First-principles data

According to r²SCAN, the (131) surface of ScGe2 (Cmcm) has a work function of 4.05 eV. At the PBEsol level, the (110) facet of Fe1 V3 (Pm-3n) (treated as non-magnetic) shows a work function of 4.15 eV. According to r²SCAN, the (11-20) facet of Pd6 Te1 (R-3m) has a work function of 4.90 eV. According to r²SCAN, the (102) surface of MnCo2Ga3 (P4/mmm) has a work function of 4.46 eV. At the r²SCAN level, the (310) facet of Al1 Co4 Fe1 (C2/m) shows a work function of 4.76 eV. According to PBEsol, the (131) facet of C49 HfSi2 (Cmcm) has a work function of 4.39 eV. Experiment gives HfSi2 (Cmcm) a work function of 4.51 eV (298 K). At the r²SCAN level, the (31-1) facet of La2 Rh2 Sn1 (C2/c) shows a work function of 3.26 eV. According to r²SCAN, the (001) surface of CoPd2 (Immm) has a work function of 4.45 eV. According to r2SCAN+rVV10, the (107) facet of Ba2 Zn1 (I4/mmm) has a work function of 2.51 eV. At the r²SCAN level, the (123) facet of Ga4 Mg7 Sr3 (Immm) shows a work function of 3.39 eV. At the r²SCAN level, the (131) facet of C1 La3 S2 (C2/m) shows a work function of 2.20 eV. At the r²SCAN level, the (10-10) facet of C3 Nb4 Si1 (P63/mmc) shows a work function of 3.79 eV.